First-principles data

[HSE06 hybrid DFT] Zr4AsN2S (P-6m2), (11-20) surface, 5.1 Å film: calculated E_gap = 0.00 eV